First-principles data

- MnPtSe2 (Pmma): PBEsol formation energy -0.1 eV/atom
- Cr2S2Se, sheet, two layers, parallel, S over a deeper S: PBE+D3(BJ) density of states within about 0.2 eV of the Fermi level 0.669 states/eV per atom, spin polarisation near the Fermi level 14.13 %, largest spin moment on one atom 2.260 μB
- Ga3PAsSb (Imm2): r2SCAN+D3(BJ) (remark: doubtful: it includes the strain energy of another functional's geometry) formation energy -0.3 eV/atom
- Cd4Zn2Se3S3 (Pc), 2 + 2 superlattice: PBEsol formation energy -0.6 eV/atom